DFT results

compound, system, functional, result
the gas-phase reaction Al(CH3CH(CH3)O)(CH3)2 + HOSiH2OSiH2OH → Al(OSiH2OSiH2OH)(CH3CH(CH3)O)(CH3) + CH4, second reactant: a molecular model of a pair of neighbouring silanols; surface modeled: silica, ωB97M-V//ωB97X-D3(BJ), Eckart transmission coefficient for the highest-energy transition state at 100 °C 1; Eckart transmission coefficient for the highest-energy transition state at 200 °C 1; Eckart transmission coefficient for the highest-energy transition state at 300 °C 1; Eckart transmission coefficient for the highest-energy transition state at 400 °C 1
bimolecular gas-phase exchange Ir(CH₂CHCH₂)(CO)₃ + SiH₂Cl₂ → IrCl(CO)₃ + SiH₂ClCH₂CHCH₂, -, ωB97M-V//ωB97X-D3(BJ), Eckart transmission coefficient for the highest-energy transition state at 100 °C 1; Eckart transmission coefficient for the highest-energy transition state at 200 °C 1; Eckart transmission coefficient for the highest-energy transition state at 300 °C 1; Eckart transmission coefficient for the highest-energy transition state at 400 °C 1
gas-phase insertion Pt(MeCp)(CH3)3 + SiCl2 → Pt(SiCl2CH3)(MeCp)(CH3)2, -, ωB97M-V//ωB97X-D3(BJ), Eckart transmission coefficient for the highest-energy transition state at 100 °C 1; Eckart transmission coefficient for the highest-energy transition state at 200 °C 1; Eckart transmission coefficient for the highest-energy transition state at 300 °C 1; Eckart transmission coefficient for the highest-energy transition state at 400 °C 1
gas-phase reaction SiCl(CH3)3 + Si(OH)(OSiH3)3 → Si(CH3)3(OSi(OSiH3)3) + HCl, second reactant: a molecular model of a lone silanol; surface modeled: silica, ωB97M-V//ωB97X-D3(BJ), Eckart transmission coefficient for the highest-energy transition state at 100 °C 1; Eckart transmission coefficient for the highest-energy transition state at 200 °C 1; Eckart transmission coefficient for the highest-energy transition state at 300 °C 1; Eckart transmission coefficient for the highest-energy transition state at 400 °C 1
the gas-phase protolysis CoCp2 + HI → CoCpI + CpH, -, ωB97M-V//ωB97X-D3(BJ), "Eckart tunneling factor at the highest transition state (100 °C, quartet path) 1; Eckart tunneling factor at the highest transition state (200 °C, quartet path) 1; Eckart tunneling factor at the highest transition state (300 °C, quartet path) 1; Eckart tunneling factor at the highest transition state (400 °C, quartet path) 1"
gas-phase ligand exchange Ta((CH3)3CN)(N(CH3)2)3 + AlH3 → TaH((CH3)3CN)(N(CH3)2)2 + AlH2(N(CH3)2), -, ωB97M-V//ωB97X-D3(BJ), Eckart transmission coefficient for the highest-energy transition state at 100 °C 1; Eckart transmission coefficient for the highest-energy transition state at 200 °C 1; Eckart transmission coefficient for the highest-energy transition state at 300 °C 1; Eckart transmission coefficient for the highest-energy transition state at 400 °C 1
the gas-phase reaction SiCl(CH3)3 + Si(NH2)4 → Si(CH3)3(NH2) + SiCl(NH2)3, second reactant: a molecular model of an amino group; surface modeled: silicon nitride, ωB97M-V//ωB97X-D3(BJ), Eckart transmission coefficient for the highest-energy transition state at 100 °C 1; Eckart transmission coefficient for the highest-energy transition state at 200 °C 1; Eckart transmission coefficient for the highest-energy transition state at 300 °C 1; Eckart transmission coefficient for the highest-energy transition state at 400 °C 1
gas-phase ligand exchange Si(CH3)3(N(CH3)2) + BH3 → SiH(CH3)3 + BH2N(CH3)2, -, ωB97M-V//ωB97X-D3(BJ), Eckart transmission coefficient for the highest-energy transition state at 100 °C 1; Eckart transmission coefficient for the highest-energy transition state at 200 °C 1; Eckart transmission coefficient for the highest-energy transition state at 300 °C 1; Eckart transmission coefficient for the highest-energy transition state at 400 °C 1
bimolecular gas-phase exchange SiH₂I₂ + SiH₃N(CH₃)₂ → SiHI₂N(CH₃)₂ + SiH₄, -, ωB97M-V//ωB97X-D3(BJ), Eckart transmission coefficient for the highest-energy transition state at 100 °C 1.1; Eckart transmission coefficient for the highest-energy transition state at 200 °C 1; Eckart transmission coefficient for the highest-energy transition state at 300 °C 1; Eckart transmission coefficient for the highest-energy transition state at 400 °C 1
protonolysis channel of the gas-phase TaF₅ + (CH₃)₂NNH₂ reaction leading to Ta(CH₃N(CH₃)NH)F₄ + HF, -, ωB97M-V//ωB97X-D3(BJ), Eckart transmission coefficient for the highest-energy transition state at 100 °C 1; Eckart transmission coefficient for the highest-energy transition state at 200 °C 1; Eckart transmission coefficient for the highest-energy transition state at 300 °C 1; Eckart transmission coefficient for the highest-energy transition state at 400 °C 1
gas-phase oxidative addition Rh(MeCp) + H2O → RhH(MeCp)(OH), -, ωB97M-V//ωB97X-D3(BJ), Eckart tunnelling correction κ at 100 °C for the highest transition state in the singlet channel 2.7; Eckart tunnelling correction κ at 200 °C for the highest transition state in the singlet channel 1.8; Eckart tunnelling correction κ at 300 °C for the highest transition state in the singlet channel 1.5; Eckart tunnelling correction κ at 400 °C for the highest transition state in the singlet channel 1.3
vapor-phase conversion of Ru(CH₂CHCHCH₂)(CO)₂ into RuH(CH₂CHCHCH₂)(NH₂)(CO)₂ via NH₃ oxidative addition, -, ωB97M-V//ωB97X-D3(BJ), Eckart transmission coefficient for the highest-energy transition state at 100 °C 1.9; Eckart transmission coefficient for the highest-energy transition state at 200 °C 1.5; Eckart transmission coefficient for the highest-energy transition state at 300 °C 1.3; Eckart transmission coefficient for the highest-energy transition state at 400 °C 1.2